Computed values

| compound | space group | functional | net magnetization [μB/atom] |
|---|---|---|---|
| potassium copper technetium bromide KCu2TcBr8 | P-1, no. 2 | r2SCAN+U+rVV10 | 0.0 |
| cesium cerium yttrium selenide Cs3CeY2Se6 | C2/m, no. 12 | r2SCAN+rVV10 | 0.1 |